Simulation summary

We ran r2SCAN on Pb3STeSe (Cmcm, orthorhombic) and found that its effective mass of electrons is 0.17 mₑ. When Al2Mn2SiGe (Imma, orthorhombic) is calculated with HSE06 (remark: doubtful), the ΔHf is -0.09 eV per atom.